Relaxed structures from a DFT study of SiCl4 adsorbed on Si-terminated Mo3Si(110) precovered with 8.9 O per nm²

They can include metastable forms and reference structures, such as a clean host or a free molecule. Learned potentials proposed many of the starting structures, and made any amorphous part.

A slab (Cl4Mo48O12Si25), relaxed in rev-vdW-DF2 with the first 32 atoms held:
89
Lattice="11.9807 0 0 -3.9936 11.2955 0 0 0 25" pbc="T T F"
Si 5.99 0 6
Si 9.984 1.412 6
Si 1.997 2.824 6
Si 5.99 4.236 6
Si -1.997 5.648 6
Si 1.997 7.06 6
Si 5.99 8.472 6
Si -1.997 9.884 6
Mo 0.499 0.706 6.865
Mo 3.494 0.706 6.865
Mo -0.499 3.53 6.865
Mo 8.486 3.53 6.865
Mo 4.493 6.354 6.865
Mo 7.488 6.354 6.865
Mo 0.499 9.178 6.865
Mo 3.494 9.178 6.865
Mo 7.987 0.706 7.729
Mo 5.99 2.118 7.729
Mo 3.994 3.53 7.729
Mo 1.997 4.942 7.729
Mo 0 6.354 7.729
Mo -1.997 7.766 7.729
Mo 7.987 9.178 7.729
Mo 5.99 10.589 7.729
Mo 1.498 2.118 8.594
Mo 10.483 2.118 8.594
Mo 6.489 4.942 8.594
Mo 9.485 4.942 8.594
Mo 2.496 7.766 8.594
Mo 5.491 7.766 8.594
Mo -1.498 10.589 8.594
Mo 1.498 10.589 8.594
Si 3.998 1.402 9.44
Si 0.013 8.479 9.444
Si 7.986 11.276 9.434
Si 8.004 2.834 9.483
Si -0.004 4.23 9.47
Si 3.987 5.656 9.467
Si 7.977 7.053 9.468
Si 4.002 9.889 9.46
Mo 9.488 0.643 10.34
Mo 6.56 0.739 10.349
Mo 2.557 3.546 10.29
Mo 5.478 3.461 10.33
Mo -1.435 6.391 10.332
Mo -2.486 9.098 10.286
Mo 1.484 6.273 10.383
Mo 6.557 9.211 10.364
Mo 1.893 0.691 11.127
Mo 1.903 9.25 11.146
Mo -0.089 10.669 11.146
Mo -0.024 2.148 11.162
Mo 9.935 3.57 11.231
Mo 7.915 5.001 11.191
Mo 5.892 6.396 11.178
Mo 3.921 7.861 11.166
Mo 4.394 2.111 12.135
Mo 3.466 4.961 12.118
Mo 8.458 7.762 12.107
Mo -0.509 7.882 12.125
Mo 7.482 2.104 12.211
Mo 7.561 10.511 12.216
Mo 4.476 10.597 12.174
Mo 0.614 4.924 12.258
Si 1.985 2.773 12.702
Si 6.036 4.22 12.727
Si -1.918 5.62 12.721
Si -1.996 9.86 12.702
Si 2.016 11.206 12.724
Si 10.202 1.441 12.773
Si 2.133 7.133 12.76
Si 5.997 8.33 12.772
O 4.491 0.294 13.216
O 8.537 5.959 13.244
O 1.215 8.418 13.23
O 9.238 2.682 13.278
O 5.184 5.526 13.255
O 4.495 8.76 13.276
O 7.312 0.42 13.618
O 5.946 2.829 13.612
O 2.114 5.738 13.648
O -0.62 6.15 13.599
O 7.312 8.825 13.64
O 6.083 11.289 13.576
Cl 0.913 0.687 15.7
Cl -0.489 9.921 15.978
Cl 3.964 1.924 16.183
Si 2.713 0.388 16.629
Cl 2.411 0.294 18.636

A slab (Cl4Mo48O12Si25), relaxed in rev-vdW-DF2 with the first 32 atoms held:
89
Lattice="11.9807 0 0 -3.9936 11.2955 0 0 0 25" pbc="T T F"
Si 5.99 0 6
Si 9.984 1.412 6
Si 1.997 2.824 6
Si 5.99 4.236 6
Si -1.997 5.648 6
Si 1.997 7.06 6
Si 5.99 8.472 6
Si -1.997 9.884 6
Mo 0.499 0.706 6.865
Mo 3.494 0.706 6.865
Mo -0.499 3.53 6.865
Mo 8.486 3.53 6.865
Mo 4.493 6.354 6.865
Mo 7.488 6.354 6.865
Mo 0.499 9.178 6.865
Mo 3.494 9.178 6.865
Mo 7.987 0.706 7.729
Mo 5.99 2.118 7.729
Mo 3.994 3.53 7.729
Mo 1.997 4.942 7.729
Mo 0 6.354 7.729
Mo -1.997 7.766 7.729
Mo 7.987 9.178 7.729
Mo 5.99 10.589 7.729
Mo 1.498 2.118 8.594
Mo 10.483 2.118 8.594
Mo 6.489 4.942 8.594
Mo 9.485 4.942 8.594
Mo 2.496 7.766 8.594
Mo 5.491 7.766 8.594
Mo -1.498 10.589 8.594
Mo 1.498 10.589 8.594
Si 3.982 5.636 9.448
Si 7.975 11.284 9.448
Si 4.003 1.409 9.454
Si 8.001 2.835 9.474
Si -0.004 4.232 9.48
Si 7.996 7.057 9.454
Si 0.015 8.484 9.474
Si 3.989 9.881 9.48
Mo 6.54 0.754 10.332
Mo 5.482 3.468 10.303
Mo 2.562 3.556 10.312
Mo -1.446 6.403 10.332
Mo -2.505 9.115 10.302
Mo 6.556 9.205 10.311
Mo 9.454 0.636 10.371
Mo 1.467 6.283 10.37
Mo 1.902 0.735 11.13
Mo 5.895 6.385 11.135
Mo -0.074 2.139 11.167
Mo 9.905 3.588 11.195
Mo 7.908 5.042 11.177
Mo 3.918 7.787 11.165
Mo 1.917 9.236 11.197
Mo -0.082 10.689 11.181
Mo 4.43 2.158 12.169
Mo 7.436 2.256 12.158
Mo 0.523 4.923 12.214
Mo 3.497 4.877 12.181
Mo 8.423 7.802 12.168
Mo -0.553 7.903 12.159
Mo 7.492 10.526 12.179
Mo 4.515 10.572 12.215
Si 1.821 2.781 12.713
Si 5.925 4.374 12.719
Si -1.954 5.614 12.711
Si 5.816 8.436 12.707
Si -2.065 10.02 12.721
Si 2.04 11.262 12.712
Si 10.138 1.48 12.777
Si 2.151 7.123 12.773
O 1.197 8.385 13.25
O 4.528 0.316 13.264
O 9.183 2.743 13.252
O 8.522 5.958 13.266
O 10.079 0.041 13.601
O 7.357 0.469 13.57
O 6.015 2.929 13.58
O 3.209 3.171 13.579
O 2.088 5.686 13.601
O -0.63 6.118 13.568
O -1.983 8.571 13.576
O 7.203 8.816 13.579
Cl 1.654 0.595 15.617
Cl 0.145 9.731 16.065
Cl 4.703 1.707 16.392
Si 3.371 0.211 16.686
Cl 2.87 0.095 18.655

A slab (Cl4Mo48O12Si25), relaxed in rev-vdW-DF2 with the first 32 atoms held:
89
Lattice="11.9807 0 0 -3.9936 11.2955 0 0 0 25" pbc="T T F"
Si 5.99 0 6
Si 9.984 1.412 6
Si 1.997 2.824 6
Si 5.99 4.236 6
Si -1.997 5.648 6
Si 1.997 7.06 6
Si 5.99 8.472 6
Si -1.997 9.884 6
Mo 0.499 0.706 6.865
Mo 3.494 0.706 6.865
Mo -0.499 3.53 6.865
Mo 8.486 3.53 6.865
Mo 4.493 6.354 6.865
Mo 7.488 6.354 6.865
Mo 0.499 9.178 6.865
Mo 3.494 9.178 6.865
Mo 7.987 0.706 7.729
Mo 5.99 2.118 7.729
Mo 3.994 3.53 7.729
Mo 1.997 4.942 7.729
Mo 0 6.354 7.729
Mo -1.997 7.766 7.729
Mo 7.987 9.178 7.729
Mo 5.99 10.589 7.729
Mo 1.498 2.118 8.594
Mo 10.483 2.118 8.594
Mo 6.489 4.942 8.594
Mo 9.485 4.942 8.594
Mo 2.496 7.766 8.594
Mo 5.491 7.766 8.594
Mo -1.498 10.589 8.594
Mo 1.498 10.589 8.594
Si 4.003 1.409 9.448
Si 7.981 11.281 9.437
Si 8.008 2.83 9.479
Si -0.01 4.232 9.486
Si 3.993 5.634 9.459
Si 7.971 7.051 9.453
Si 0.017 8.488 9.463
Si 3.996 9.895 9.458
Mo 6.552 0.751 10.337
Mo 2.554 3.546 10.299
Mo 5.481 3.466 10.333
Mo -1.452 6.407 10.329
Mo -2.503 9.107 10.291
Mo 6.554 9.211 10.321
Mo 9.482 0.633 10.371
Mo 1.49 6.275 10.376
Mo 1.898 0.697 11.124
Mo 3.921 7.823 11.13
Mo -0.053 2.129 11.182
Mo 9.919 3.584 11.222
Mo 7.913 5.015 11.175
Mo 5.87 6.383 11.175
Mo 1.936 9.262 11.179
Mo -0.07 10.691 11.167
Mo 8.348 7.78 12.094
Mo -0.518 7.9 12.129
Mo 4.413 2.142 12.179
Mo 7.496 2.169 12.184
Mo 3.462 4.897 12.191
Mo 0.568 4.972 12.235
Mo 7.534 10.479 12.206
Mo 4.538 10.574 12.207
Si 1.842 2.766 12.708
Si 6.079 4.237 12.731
Si -1.961 5.666 12.71
Si 5.801 8.445 12.734
Si -2.006 9.868 12.698
Si 2.047 11.243 12.72
Si 10.194 1.449 12.794
Si 2.199 7.163 12.781
O 8.489 5.974 13.242
O 1.205 8.409 13.223
O 4.526 0.293 13.251
O 9.226 2.697 13.275
O 5.212 5.515 13.278
O 10.106 0.01 13.613
O 7.367 0.43 13.59
O 5.995 2.831 13.602
O 3.217 3.187 13.584
O 2.077 5.741 13.627
O -0.655 6.187 13.586
O 7.212 8.768 13.597
Cl 1.376 0.877 15.634
Cl -0.383 9.735 15.983
Cl 4.541 1.618 16.383
Si 3.051 0.278 16.662
Cl 2.575 0.154 18.635

A slab (Cl4Mo48O12Si25), relaxed in rev-vdW-DF2 with the first 32 atoms held:
89
Lattice="11.9807 0 0 -3.9936 11.2955 0 0 0 25" pbc="T T F"
Si 5.99 0 6
Si 9.984 1.412 6
Si 1.997 2.824 6
Si 5.99 4.236 6
Si -1.997 5.648 6
Si 1.997 7.06 6
Si 5.99 8.472 6
Si -1.997 9.884 6
Mo 0.499 0.706 6.865
Mo 3.494 0.706 6.865
Mo -0.499 3.53 6.865
Mo 8.486 3.53 6.865
Mo 4.493 6.354 6.865
Mo 7.488 6.354 6.865
Mo 0.499 9.178 6.865
Mo 3.494 9.178 6.865
Mo 7.987 0.706 7.729
Mo 5.99 2.118 7.729
Mo 3.994 3.53 7.729
Mo 1.997 4.942 7.729
Mo 0 6.354 7.729
Mo -1.997 7.766 7.729
Mo 7.987 9.178 7.729
Mo 5.99 10.589 7.729
Mo 1.498 2.118 8.594
Mo 10.483 2.118 8.594
Mo 6.489 4.942 8.594
Mo 9.485 4.942 8.594
Mo 2.496 7.766 8.594
Mo 5.491 7.766 8.594
Mo -1.498 10.589 8.594
Mo 1.498 10.589 8.594
Si 7.976 2.812 9.449
Si -0.012 8.46 9.447
Si 0.014 0.012 9.474
Si 3.99 1.409 9.479
Si 0.008 4.232 9.454
Si 4.008 5.66 9.472
Si 7.983 7.057 9.48
Si 4.003 9.882 9.453
Mo 9.475 0.644 10.305
Mo 6.556 0.732 10.313
Mo 2.547 3.579 10.33
Mo 1.489 6.291 10.301
Mo -1.431 6.381 10.312
Mo 6.54 9.227 10.332
Mo 5.46 3.459 10.371
Mo -2.526 9.108 10.369
Mo 9.889 3.559 11.137
Mo 1.903 9.208 11.131
Mo 1.919 0.765 11.197
Mo -0.08 2.217 11.179
Mo 7.912 4.962 11.165
Mo 5.911 6.412 11.194
Mo 3.914 7.867 11.176
Mo -0.073 10.611 11.163
Mo 4.517 2.098 12.213
Mo 7.49 2.051 12.184
Mo 0.438 4.98 12.171
Mo 3.442 5.081 12.156
Mo -0.495 7.702 12.181
Mo 8.508 7.747 12.211
Mo 4.428 10.627 12.172
Mo 7.436 10.727 12.16
Si 9.918 1.546 12.722
Si 2.041 2.791 12.71
Si 9.81 5.61 12.707
Si 1.932 7.195 12.715
Si 6.033 8.439 12.711
Si 1.817 11.249 12.714
Si 6.143 4.303 12.775
Si -1.841 9.95 12.774
O 0.538 3.136 13.269
O 5.19 5.567 13.25
O 4.529 8.782 13.269
O -2.797 11.213 13.251
O 10.006 0.1 13.582
O 7.197 0.342 13.582
O 6.08 2.864 13.601
O 3.365 3.311 13.559
O 2.019 5.751 13.579
O -0.786 5.992 13.581
O -1.909 8.506 13.592
O 7.358 8.939 13.569
Cl 1.037 9.424 15.601
Cl 3.992 1.257 15.911
Cl -2.067 10.051 16.624
Si -0.142 10.685 16.71
Cl 0.519 10.695 18.63

A slab (Cl4Mo48O12Si25), relaxed in rev-vdW-DF2 with the first 32 atoms held:
89
Lattice="11.9807 0 0 -3.9936 11.2955 0 0 0 25" pbc="T T F"
Si 5.99 0 6
Si 9.984 1.412 6
Si 1.997 2.824 6
Si 5.99 4.236 6
Si -1.997 5.648 6
Si 1.997 7.06 6
Si 5.99 8.472 6
Si -1.997 9.884 6
Mo 0.499 0.706 6.865
Mo 3.494 0.706 6.865
Mo -0.499 3.53 6.865
Mo 8.486 3.53 6.865
Mo 4.493 6.354 6.865
Mo 7.488 6.354 6.865
Mo 0.499 9.178 6.865
Mo 3.494 9.178 6.865
Mo 7.987 0.706 7.729
Mo 5.99 2.118 7.729
Mo 3.994 3.53 7.729
Mo 1.997 4.942 7.729
Mo 0 6.354 7.729
Mo -1.997 7.766 7.729
Mo 7.987 9.178 7.729
Mo 5.99 10.589 7.729
Mo 1.498 2.118 8.594
Mo 10.483 2.118 8.594
Mo 6.489 4.942 8.594
Mo 9.485 4.942 8.594
Mo 2.496 7.766 8.594
Mo 5.491 7.766 8.594
Mo -1.498 10.589 8.594
Mo 1.498 10.589 8.594
Si 4.003 1.401 9.435
Si 7.982 11.286 9.447
Si 8.003 2.836 9.483
Si -0.001 4.234 9.467
Si 3.99 5.647 9.461
Si 7.983 7.052 9.466
Si 0.013 8.485 9.471
Si 4.001 9.895 9.457
Mo 6.55 0.758 10.34
Mo 2.561 3.548 10.287
Mo 5.476 3.468 10.33
Mo -1.434 6.397 10.332
Mo -2.499 9.109 10.309
Mo 6.564 9.208 10.313
Mo 9.476 0.64 10.361
Mo 1.479 6.283 10.384
Mo 1.916 0.727 11.117
Mo 3.93 7.848 11.141
Mo -0.024 2.159 11.159
Mo 9.928 3.57 11.205
Mo 7.922 5.034 11.182
Mo 5.891 6.409 11.18
Mo 1.93 9.255 11.18
Mo -0.095 10.668 11.177
Mo 4.397 2.118 12.137
Mo 3.462 4.97 12.112
Mo 7.487 2.178 12.184
Mo 0.629 4.926 12.25
Mo 8.43 7.786 12.169
Mo -0.541 7.892 12.153
Mo 7.518 10.531 12.188
Mo 4.544 10.589 12.207
Si 1.99 2.792 12.7
Si 6.023 4.227 12.719
Si -1.917 5.583 12.709
Si 5.844 8.47 12.713
Si -2.057 10.003 12.744
Si 2.055 11.245 12.707
Si 10.22 1.489 12.793
Si 2.18 7.197 12.8
O 4.533 0.305 13.228
O 8.541 5.931 13.237
O 9.232 2.725 13.268
O 5.192 5.536 13.256
O 1.193 8.438 13.258
O 10.093 0.045 13.6
O 7.367 0.441 13.585
O 5.947 2.838 13.613
O 2.131 5.768 13.633
O -0.604 6.089 13.576
O -1.982 8.524 13.564
O 7.233 8.827 13.588
Cl 0.792 1.443 15.704
Cl -0.921 10.348 16.02
Cl 3.984 2.256 16.166
Si 2.537 0.916 16.643
Cl 2.226 0.902 18.65
